Computed values

According to PET-OMAD-S (machine-learned potential), Pd₃TeS₂ (R32) has a highest Gamma-point phonon wavenumber of the calculated cell of 250.2 cm⁻¹.
According to PET-OMAD-S (machine-learned potential), MgTaVO₆ (Cm) has a highest Gamma-point phonon wavenumber of the calculated cell of 902.5 cm⁻¹.
At the BEEF-vdW level, Sr₄CaCdPNBi₂ (P4mm) shows a highest Gamma-point phonon wavenumber of the calculated cell of 515.3 cm⁻¹.
At the SevenNet-l3i5+D3(BJ) (machine-learned potential) level, In2Se3S2 (Cm) shows a highest Gamma-point phonon wavenumber of the calculated cell of 276.4 cm⁻¹.
According to PET-OMAD-S (machine-learned potential), BaSr3Ca4Bi4S2 (Amm2) has a highest Gamma-point phonon wavenumber of the calculated cell of 389.1 cm⁻¹ and a mixing energy relative to Sr₂Ca₂Bi₂S and Ba₂Ca₂Bi₂S in the I4/mmm structure of 2.120 meV atom⁻¹.
At the PET-OMAD-S (machine-learned potential) level, K₂Cu₂Si₃C (I4mm) shows a highest Gamma-point phonon wavenumber of the calculated cell of 1201 cm⁻¹.
At the EAM (force field) level, W₃CoNiAl₃ (P6̄2c) shows a highest Gamma-point phonon wavenumber of the calculated cell of 296.4 cm⁻¹ and a mixing energy relative to W₃Co₂Al₃ and W₃Ni₂Al₃ in the P6̄2m structure of 0.244 meV atom⁻¹.
According to PET-OMAD-S (machine-learned potential), ZnHg3S2TeSe (Imm2) has a highest Gamma-point phonon wavenumber of the calculated cell of 261.1 cm⁻¹.